DFT results

[r2SCAN] NiAl (CsCl prototype), Σ5 (310)[001] symmetric tilt GB, Mg on Al site, substituting on the most compressed Al site, one solute atom per 0.78 nm² (remark: not checked against measurements): E_seg vs. substitutional solute in bulk NiAl (E_seg < 0: segregation favored) = 0.12 eV